DFT results

compound, symmetry, functional, excess enthalpy over a mechanical mixture of P6/mmm SrPd₃Au₂ and P6/mmm LaPd₃Au₂ [meV/atom]
SrLaPd6Au4, Immm, AM05, -4.943